optB88-vdW//rev-vdW-DF2 gives the reaction Ti(N(CH3)2)Cp(NH)* → TiCp(NH)* + N(CH3)2* on N/Ti-terminated TiN(100) (remark: this method puts whole depositions too far uphill) a reaction energy relative to isolated adsorbed species, without coadsorbate interactions of 1.28 eV.
transition-state theory on optB88-vdW//r²SCAN+rVV10 predicts that the reaction HfCl4 → HfCl3* + Cl* at a full inhibitor layer of iodoethane (bound by EtI → C2H5* + I*; 2.7 per nm²), less one molecule per cell, on clean (111) facet of Cu (10 Pa gas pressure, 1.48 nm² cell) (remark: not checked against measurements; the product can fall back, so it assumes a further step that takes 1 s; with estimated vibrations) has a log10(r_net / s⁻¹) per site at 150 °C, competing reactions neglected of -2.8, a log10(r_net / s⁻¹) per site at 250 °C, competing reactions neglected of -4.5 and a log10(r_net / s⁻¹) per site at 350 °C, competing reactions neglected of -5.7.